Simulation summary

With harmonic transition-state theory on RPBE//rev-vdW-DF2, we obtain for the elementary step HI* → H* + I* on F/Mo(110) (F precoverage 10.7 nm⁻²) (simulation cell of 1.12 nm² in the surface plane) (remark: an adsorbed state may be short-lived; the layer has a lower arrangement that the search missed; the layer rearranges into a higher form than its reference, and a lower one may exist; the saddle is mainly another motion than the bond's breaking; the reactant is unbound in this method, so this means little) a log10 of the forward rate constant in s⁻¹ at 200 °C of 13.0, a log10 of the forward rate constant in s⁻¹ at 300 °C of 13.1 and a log10 of the forward rate constant in s⁻¹ at 400 °C of 13.1.
With r2SCAN+rVV10, we obtain for the reaction SiCl4 → SiCl3* + Cl* (dissociative adsorption) on bare HfO2(-111) in the monoclinic phase (1.31 nm² slab cell) (remark: not checked against measurements) an E_ads before reaction (negative = bound) of -1.80 eV, a reaction energy relative to the separated reactants of -2.62 eV and a reaction energy at the most stable site found, from separated reactants to product of -2.86 eV.
With RPBE//rev-vdW-DF2, we obtain for the reaction Rh(EtCp)(cod)* → Rh(cod)* + (EtCp)* on Rh(111) precovered with 5.7 NH per nm² (1.57 nm² cell, cod: 1,5-cyclooctadiene) (remark: the clean surface's value is doubtful; the saddle is mainly another motion than the bond's breaking; it binds differently on the clean surface) a transition-state energy relative to that on the clean surface, both referenced to the gas phase of 1.45 eV.
With DFT-r2SCAN, we obtain for Te substituting for Cu at the Σ5 (210)[001] symmetric tilt grain boundary in fcc Cu (one Te atom per 0.14 nm² of boundary, pulled along its normal at 0 K with the lateral lattice held, 30-site bicrystal 3.6 Å across at its narrowest with boundaries 12 Å apart, strain counted from the clean bicrystal's length, tension positive) (remark: not fully relaxed; a rearranged structure's, as it has already given way in part) a stress along the loading direction at 25.5% strain of 3.8 GPa and a stress along the loading direction at 27% strain of 5.0 GPa.
Calculations on an In atom (with a share of the trapped electrons; neighbours O at 2.14, 2.17, 2.20, 2.27 and 2.49 Å; nearest metal Ga at 2.68 Å; 2.75 Å from the defect) at interstitial H (charge -1; as a hydroxyl; nearest metals Ga at 2.5 Å, In at 2.7 Å, In at 2.8 Å, In at 3.2 Å and Ga at 3.2 Å) in a-In–Ga–Zn–O with cation ratio In:Ga:Zn = 1:4:1 with HSE06 on r2SCAN geometries (remark: such values missed their lab check, which had only other elements; a learned potential made the glass; metals trap two of the electrons, and in HSE06 such forms are almost never as stable as charge +1) yield an indium-115 quadrupolar coupling C_Q of 141 MHz and an EFG asymmetry parameter η of 0.69.
Calculations on an ordered monolayer of the amine C12H27N (R-NH2 → RNH2*, R = dodecyl) on bare Ti(0001) substrate (5.39 molecules per square nanometre, with 2 in the computational cell) with optB88-vdW on rev-vdW-DF2 geometries (remark: not checked against measurements; r2SCAN+rVV10's magnetism here may be an artefact; without spin, though the layer may be magnetic) yield an energy change per molecule on reaction of the gas with the uncoated surface (negative if energy is released) of -2.32 eV.
Calculations on a Ga atom (neighbours O at 1.80, 1.87 and 1.94 Å; H at 1.61 Å; nearest metal Ga at 3.19 Å; 1.61 Å from the defect) at an O vacancy holding two H (charge +2; as one H on metal and a hydroxyl; the missing O was bonded to 2 Ga and 1 Zn; nearest metals Ga at 1.8 Å, Zn at 2.2 Å, Ga at 2.9 Å, Zn at 3.1 Å and Ga at 3.2 Å) in a-Ga-Zn-O (cation ratio Ga:Zn = 1:1) with r2SCAN ΔSCF (remark: not checked against measurements; a learned potential made the glass; without the cell's charged background, about 0.2 eV higher per unit of positive charge) yield a Ga 2p BE shift vs. mean Ga BE of the defect-free film of 0.48 eV.
With rev-vdW-DF2, we obtain for CH3 on Al/Rh-terminated RhAl(110) at an initial Al adatom coverage of 9.9 × 10¹⁴ cm⁻² (simulation cell of 1.01 nm² in the surface plane) (remark: this method missed its lab check on clean surfaces) an adsorption energy ΔE_ads (exothermic negative) of -2.81 eV and a ΔE_ads relative to the clean surface (positive = weaker adsorption) of -0.88 eV.
Calculations on the loss of one H atom from adsorbed CH3OH to the Ru(10-15) surface, leaving CH2OH* and H*, at an oxygen precoverage of 8.9 atoms per nm² (simulation cell of 1.35 nm² in the surface plane) with RPBE//rev-vdW-DF2 (remark: the layer rearranges into a higher form than its reference, and a lower one may exist; the search may have missed a lower arrangement of the layer; any barrier to entering the layer is left out) yield a transition-state level on the energy profile, with the gas-phase reactant as zero of 0.59 eV.
With DFT-r2SCAN, we obtain for an O atom (bonded to 2 In and 1 Ga; 2.95 Å from the defect) at an O vacancy holding two H (charge +2; as one H on metal and a hydroxyl; the missing O was bonded to 3 In and 1 Zn; nearest metals In at 2.1 Å, In at 2.2 Å, Zn at 2.7 Å, In at 2.7 Å and Zn at 2.9 Å) in a-In–Ga–Zn–O with cation ratio In:Ga:Zn = 3:1:1 (remark: such values missed their lab check; a learned potential made the glass; the sign means little, as η is near 1) a C_Q(¹⁷O) of -3.69 MHz and an EFG asymmetry parameter η of 0.92.
Calculations on the reaction IrCl(CO)3* → IrCl(CO)2* + CO* on Al/Ir-terminated IrAl(110) precovered with 5.9 Cl per nm² (1.02 nm² cell) with harmonic transition-state theory on rev-vdW-DF2 (remark: this method missed its lab check on clean surfaces' barriers; the surface itself rearranges; the layer rearranges into a higher form than its reference, and a lower one may exist; may be too fast, as any rise to the separated fragments isn't counted; further bonds break past the saddle) yield a log₁₀ of the reaction probability per gas-surface collision at 300 °C, without blocking by the layer of 0.0.
Calculations on HCl-dosed-and-adsorbed Ge(100)(2×1)-H (one H atop each dimer atom, 2.3 HCl taken up per nm²) (lateral cell area of 1.28 nm²) with r2SCAN+rVV10 (remark: a rebuilt layer, which a real surface needn't reach) yield a broken back-bond count per simulation cell of 5.
Calculations on a pair made of fluorine incorporated on the oxygen sublattice and carbon incorporated on the oxygen sublattice in bixbyite indium sesquioxide (#206) (charge -1, C1 symmetry, local vibrational mode: the highest of 3) with DFT-r2SCAN (remark: its lab check passed, but had no case like this) yield a harmonic vibrational frequency of 749 cm-1 and a harmonic wavenumber ν̃ with the defect's carbon-12 atom replaced by carbon-13 of 722 cm-1.
With DFT-r2SCAN, we obtain for an O atom (bonded to 3 Ga; 3.63 Å from the defect) at an O vacancy with one H 2.3 Å away (charge -1; as H on metal; the missing O was bonded to 3 Ga; the metals nearest to the vacant site are Ga at 1.0 Å, Ga at 1.7 Å, Ga at 3.0 Å, Ga at 3.5 Å and Ga at 3.6 Å) in amorphous Ga2O3 (remark: such values missed their lab check; a learned potential made the glass; metals trap two of the electrons; includes a lasting rearrangement of the glass) a C_Q(¹⁷O) of 6.04 MHz and an EFG asymmetry parameter η of 0.39.
Calculations on the reaction GeH2C4H9* → GeH3* + CH2C(CH3)2(g) (β-hydride elimination; the group's β H atom goes to the Ge atom that bore the alkyl) at the two atoms of one dimer (Ge-GeH2C4H9 and Ge-H) on otherwise H-covered Si(001)-2×1, with its top layer of Ge (periodic cell with a 2.36 nm² cross section) with HSE06-D3(BJ)//r2SCAN+rVV10 with a CCSD(T) cluster correction (remark: not checked against measurements) yield an energy of the separated products relative to the initial state of 1.22 eV, a reaction energy with the products still adsorbed of 1.00 eV and an E_des of the gas-phase product of 0.22 eV.
With r2SCAN+rVV10, we obtain for the reaction Ge-O + HCl → Ge-Cl + H-O of one molecule with one Ge-O bond in amorphous GeO2 network (one typical bond, r = 1.75 Å, θ(Ge–O–Ge) = 126°, nearest neighbors of attacked Ge: 4 O, of leaving O: 2 Ge) (remark: not checked against measurements; a learned potential made the glass) a relative energy ΔE of the reactant complex (free gas + empty glass = 0) of -0.38 eV.